{"compound": "AsSeBr", "space_group": "P21/m", "method": "LDA", "electron effective mass [electron masses]": 0.21}
{"compound": "VPd3", "space_group": "Pm-3m", "system": "+2.4% biaxial strain in the (111) plane, other dimensions held", "method": "PBEsol", "remark": "not the ground state", "lowest optical phonon at the zone centre (negative if imaginary) [cm⁻¹]": 117.8}
{"compound": "Hg2GeSiAs4", "space_group": "I-42m, no. 121", "method": "r2SCAN+SOC", "density of states within about 0.2 eV of the Fermi level [states/eV per atom]": 0.148}
{"compound": "Sc2AuAg", "space_group": "P4/mmm, no. 123", "method": "LDA", "remark": "doubtful: it includes the strain energy of another functional's geometry", "formation energy [eV per atom]": -0.58}